{"compound": "reaction SiH2Cl2* → SiH2Cl* + Cl* on Si-terminated PtSi(011) (axes b < a < c) precovered with 6.3 Cl per nm²", "system": "lateral cell area: 1.58 nm²", "method": "r2SCAN+rVV10//rev-vdW-DF2", "remark": "the same calculation in rev-vdW-DF2 missed its lab check on clean surfaces' barriers; the barrier may be too high, as the path starts above the reactants' lowest state; the surface itself rearranges; the layer rearranges into a higher form than its reference, and a lower one may exist", "transition-state energy relative to the gas-phase reactant [eV]": 2.07}
{"compound": "anatase TiO2", "space_group": "I41/amd", "system": "Co on Ti's site, charge -1, spin 2, about Cs symmetry, nucleus: O with 1 Co at 1.88 Å and 2 Ti at 1.92 to 1.97 Å, 1.88 Å from the atom with the most spin", "method": "HSE06", "isotropic ¹⁷O HFCC [MHz]": -20.0, "anisotropic ¹⁷O hyperfine coupling constant b (A∥ = a + 2b) [MHz]": -3.33, "¹⁷O quadrupole coupling constant [MHz]": -2.31, "ηQ": 0.25, "N↑ − N↓ in the atom's Voronoi cell [electrons]": 0.172, "s-projected spin magnetization within the atom's PAW sphere [electrons]": 0.010}